Simulation summary

amorphous InGaZnO4 generated with a cooling rate of 3 K/ps, O atom (bonded to 2 In and 1 Zn at 1.95 to 2.10 Å), melt-quench model no. 8, without defects
functional: r2SCAN meta-GGA
remark: such values missed their lab check; a learned potential made the glass; the sign means little, as η is near 1
quadrupole coupling C_Q of ¹⁷O: 2.95 MHz
field-gradient asymmetry η: 0.99

bare p(2×2)-reconstructed Si0.5Ge0.5(100) surface with buckled dimers, one impact of a neutral 25 eV Ar atom, θ = 0° from the surface normal, impact parameter b = 0.80 Å (Ge, top layer) and 1.81 Å (Ge, depth 1.5 Å), T_slab = 0 K, depth = 0 at the topmost host atom, negative above
functional: r2SCAN molecular dynamics
remark: one trajectory, not a mean
depth of the projectile (at 1.2 fs): -3.77 Å
depth of the projectile (at 7.1 fs): -3.12 Å
depth of the projectile (at 13.1 fs): -2.47 Å
depth of the projectile (at 19.2 fs): -1.82 Å
depth of the projectile (at 26.2 fs): -1.20 Å
depth of the projectile (at 28 fs): -1.08 Å

alpha-quartz silica, vacancy–hydrogen defect pair (Vac_O–H_i), charge 0, spin 1/2, about C1 symmetry, nucleus: O with 2 Si at 1.62 to 1.63 Å, 1.63 Å from the atom with the most spin
functional: HSE06 hybrid DFT
remark: this charge is never the stable one
net p spin on the atom (in its PAW sphere): 0.049 electrons

Si [Fd-3m], ordered alloy with Ga on 1 of 16 Si sites, neutral Si15Ga cell of symmetry F-43m, in shear on (111) along [11-2], other stresses relaxed
functional: r2SCAN meta-GGA
strain energy (at 42% shear strain): 343.4 meV/atom
strain energy (at 45.5% shear strain): 381.0 meV/atom

Ru deposition on an Ru(10-15) substrate by thermal ALD with sequential exposures to RuO4 and then HCOOH, doses: 10 Pa for 2 s then 100 Pa for 10 s, with 5 s purges
functional: a mean-field microkinetic model on optB88-vdW//rev-vdW-DF2 (worse than guessing on published processes)
remark: this model missed its lab check; every site acts as a step edge in the model; no growth of Ru, with solid RuO2 favoured; that may be false, as this functional puts deposition too far uphill
net Ru growth per cycle (200 °C): 0.00 atoms/nm²
net Ru growth per cycle (300 °C): 0.00 atoms/nm²

gas-phase dissociative electron attachment e⁻ + Ir(allyl)(CO) → Ir(allyl)⁻ + CO
functional: ωB97M-V//ωB97X-D3(BJ)
remark: not checked against measurements
thermochemical threshold energy at 0 K: 1.80 eV

Ga2O3 with an amorphous structure, O atom (bonded to 3 Ga; 1.61 Å from the defect) at an O vacancy holding two H (charge +2; as one H on metal and a hydroxyl; the missing O was bonded to 3 Ga; nearest metals Ga at 1.8 Å, Ga at 1.9 Å, Ga at 2.2 Å, Ga at 2.8 Å and Ga at 2.9 Å)
functional: LAK on r2SCAN geometries
remark: such values missed their lab check; a learned potential made the glass
quadrupole coupling C_Q of ¹⁷O: -4.20 MHz

C on Si's site near the interface of nitrided SiO2 on 4H-SiC(11-20), 0.9 Å into the 4H-SiC from interface 2, at a site bonded to 1 C + 2 N + 1 O
functional: HSE06 hybrid DFT
remark: one site in one model; one charge is only metastable; this method missed its lab check
transition level above valence band of 4H-SiC (0/-1): 3.63 eV
transition level below conduction band of 4H-SiC (0/-1): -0.49 eV
transition level above valence band of amorphous SiO2 (0/-1): 6.22 eV
transition level below conduction band of amorphous SiO2 (0/-1): 1.25 eV
transition level above valence band of 4H-SiC (-1/-2): 3.83 eV
transition level below conduction band of 4H-SiC (-1/-2): -0.69 eV

AlN(0001) with three NH2 and one NH3 per four surface Al atoms, reaction N-H* + Ru(PhEt)(Et-chd) → N-Ru(PhEt)(Et-chd·H)* (Ru(PhEt)(Et-chd) = (1-ethyl-1,4-cyclohexadiene)(ethylbenzene)ruthenium), 1.00 nm² supercell
functional: HSE06-D3(BJ)//r2SCAN+rVV10
remark: r2SCAN+rVV10 missed its lab check on barriers; a lower path may exist; crowded by its periodic images; the polar slab has an unscreened field
activation barrier (from the adsorbed state): 2.82 eV

amorphous In-Ga-Zn oxide (In:Ga:Zn = 4:1:1), O atom (bonded to 2 In and 1 Ga; 3.23 Å from the defect) at interstitial H (charge -1; as a hydroxyl; nearest metals In at 2.5 Å, Zn at 2.6 Å, In at 2.7 Å, In at 2.7 Å and In at 3.0 Å)
functional: r2SCAN meta-GGA
remark: not checked against measurements; a learned potential made the glass; it may ionize in a larger cell; metals trap two of the electrons, and in HSE06 such forms are almost never as stable as charge +1; without the cell's charged background, about 0.2 eV higher per unit of positive charge; with the core hole its sign may differ
initial-state O 1s binding-energy shift (relative to its element's mean in the defect-free film): -0.02 eV
initial-state O 1s binding-energy shift (relative to the same atom without the defect): -0.12 eV

gaseous IrCp(CO)(OH2), name: aqua(carbonyl)(cyclopentadienyl)iridium
functional: ωB97M-V//ωB97X-D3(BJ)
remark: not checked against measurements
vertical ionization energy: 6.43 eV
adiabatic ionization energy: 6.16 eV
vertical electron affinity: 0.01 eV
adiabatic electron affinity (the anion is in loosely held pieces): 1.22 eV
anion vertical detachment energy (the anion is in loosely held pieces): 2.17 eV

aqueous Si(OSiH3)(OH)2-OSiH3 + HF reaction (Si–O cleavage, SiO2 cluster model), microsolvated by 3 extra waters, 1 mol/L etchant, associative route
functional: r2SCAN-D4/SMD//B3LYP-D4
remark: this method missed its lab check
Gibbs energy of the reactant complex relative to the separated reactants (25 °C): 9.0 kJ/mol
Gibbs energy of the first transition state relative to the separated reactants (Si-F forms and 2 H transfers, 25 °C): 48.2 kJ/mol
Gibbs energy of the first intermediate relative to the separated reactants (adduct, 25 °C): 35.5 kJ/mol
Gibbs energy of the second intermediate relative to the separated reactants (adduct, 25 °C): 39.9 kJ/mol
Gibbs energy of the third transition state relative to the separated reactants (Si-O breaks, 25 °C): 43.7 kJ/mol
Gibbs energy of the product complex relative to the separated reactants (25 °C): 8.5 kJ/mol

rutile TiO2 with 2 Al for Ti and 1 O vacancy in 8 formula units, lowest arrangement found, (100) film at +2% biaxial strain, space group P1, the ideal rutile cell's axes
functional: DFT (PBEsol)
remark: not checked against measurements
lattice constant a: 4.446 Å
lattice constant b: 4.640 Å
lattice constant c: 3.007 Å
volume per formula unit: 30.99 Å³
largest deviation of a cell angle from 90°: 2.1 degrees

polar orthorhombic (Pca21) HfO2 with Ti on 6.25% of the cation sites, clamped to the polar phase's (111) plane at +1% biaxial strain, in its own lowest orientation, one quasi-random Hf30Ti2O64 cell
functional: r2SCAN+rVV10
remark: not checked against measurements
energy relative to the polar Pca21 film: 0.0 meV per formula unit

wurtzite gallium nitride, iron–vacancy defect pair (Fe_Ga–Vac_N), charge +1, spin 5/2, about Cs symmetry, nucleus: Ga with 4 N at 1.94 to 1.95 Å, 3.19 Å from the atom with the most spin, mean of 2 alike
functional: DD-PBE0 on HSE06 geometries
remark: the sign means little, as η is near 1
quadrupole coupling eQVzz/h of ⁶⁹Ga: 4.33 MHz

amorphous HfF4, reaction Hf(CO)* + CO(g) → Hf(CO)2* at a top Hf atom (originally bonded to 6 F), 1.39 nm² cell
functional: r2SCAN+rVV10
remark: not checked against measurements; a state may be metastable; one site of one small amorphous model
reaction energy of the ligand's uptake: -0.14 eV